Cd2RbCsP2 (P4mm, tetragonal) (under biaxial strain of +0.8% in the (001) plane) was studied in r2SCAN (remark: without LO-TO splitting), where its top zone-centre optical mode equals 240 cm^-1.